Calculated properties

bare Mo(110) surface relative to amorphous SiO2 with 4.1 OH nm⁻², initial uptake of Mo(CO)6 after the inhibitor butanal (100 Pa; a layer with a one-molecule gap in each cell wherever it stays), precursor pressure at the surface 10 Pa; transition-state theory on optB88-vdW//r2SCAN+rVV10 (no better than guessing on published processes) (remark: r2SCAN+rVV10 missed its lab check on sticking probabilities; first steps on ideal surfaces, not a film's selectivity; one patch of a glass that a learned potential made; the slab has a lower form; this approach missed its lab check on selectivity); log10 of the uptake rate on Mo(110) over that on SiO2 (150 °C) -15.6; log10 of the uptake rate on Mo(110) over that on SiO2 (250 °C) -13.3; log10 of the uptake rate on Mo(110) over that on SiO2 (350 °C) -11.6